According to r2SCAN, N substituting for O (4-fold site) in Mn2Sb2O7 in Fd-3m (1 in 28) (remark: not the ground state) has a lattice constant a of 10.14 Å, a mean distance from the doped site to its 4 nearest neighbours of 2.139 Å and a change in volume per atom of -0.250 %.
According to HSE06, Pb substituting for In in Au2Zn2In in I4/mmm (1 in 5) has a substitution energy of 0.0 eV.
According to HSE06, La₄Ir₃Ga in #25 has a density of states within about 0.4 eV of the Fermi level of 0.493 states/eV per atom.
At the PBEsol level, a neutral titanium vacancy defect in Ti₆PdSn in #200 (32-atom cell, from the pure elements) shows a formation energy of 2.4 eV.
At the optB88-vdW level, a thin film exposing the (001) face of La₂SnO (about 9 Å thick (on the ordered crystal's own axes), with Lu for the outermost La) shows a density of states within about 0.2 eV of the Fermi level of 0.290 states/eV per atom.
At the DD-r2SCANH level, H substituting for O in α-cristobalite GeO2 in P41212 (1 in 16) (remark: doubtful) shows a computed widest gap near the Fermi level of 3.395 eV. Experimentally, undoped GeO2 (rutile, P42/mnm) has an optical gap of 5.35 eV (direct-allowed transition).
According to AM05, L12 AlCu₃ in #221 has a density of states within about 0.4 eV of the Fermi level of 0.295 states/eV per atom.
At the GAM level, Sr₃SnGe₂F₁₈ in #155 shows a formation energy of -3.1 eV per atom.
According to HSE06, Zn substituting for Bi in Y2BiO2 in I4/mmm (1 in 5) has a density of states within about 0.4 eV of the Fermi level of 0.156 states/eV per atom.
According to r2SCAN+rVV10, AgC2N3 in Pnma has a computed widest gap near the Fermi level of 3.771 eV and a computed gap between filled and empty levels of 3.771 eV.
At the HSEsol level, Cu substituting for Ir (site 1 of 2) in NbWIr3Co3 in Amm2 (1 in 12) shows a density of states within about 0.4 eV of the Fermi level of 0.351 states/eV per atom, a spin polarisation near the Fermi level of 12.58 %, a net spin moment of the cell of 14.4 μB and a largest spin moment on one atom of 1.847 μB.
At the LDA level, a neutral oxygen vacancy defect (site 2 of 3) in AgGeAsO₅ in #15 (32-atom cell, from the pure elements) (remark: doubtful: it includes the strain energy of another functional's geometry) shows a formation energy of 2.0 eV.